First-principles data

- amorphous SiO<sub>2</sub> surface bearing 4.1 OH groups per nm², inhibitor layer of (dimethylamino)dimethyl(octyl)silane (bound by SiMe2(nOct)(NMe2) + H* → SiC10H23* + C2H7N), slab cell with a surface area of 1.45 nm²: HSE06-D3(BJ)//r²SCAN+rVV10 (remark: r2SCAN+rVV10 missed its lab check on layers' densities and losses; one patch of a glass that a learned potential made; the slab has a lower form) θ<sub>sat</sub>, until sites run out or further molecules gain over 0.6 eV less than the first 2.8 molecules per nm²